CrB-type YGe (space group Cmcm), dilute P solute / r²SCAN (remark: it replaces Ge) / heat of solution at saturation 1.12 eV / change of volume -2.8 Å³ per solute atom
211 MAX phase V2AlC, dilute Rh impurity / r²SCAN (remark: it replaces Al) / heat of solution at saturation 1.16 eV / change of volume 0.2 Å³ per solute atom
DyFeC2 (space group No. 38), dilute Si impurity / r²SCAN (remark: it replaces Fe) / heat of solution at saturation 2.07 eV / change of volume -1.7 Å³ per solute atom
khatyrkite (CuAl2), dilute Rh impurity / r²SCAN (remark: it replaces Cu) / heat of solution at saturation 0.95 eV / change of volume 3.3 Å³ per solute atom / strongest binding with a neighbouring vacancy 0.07 eV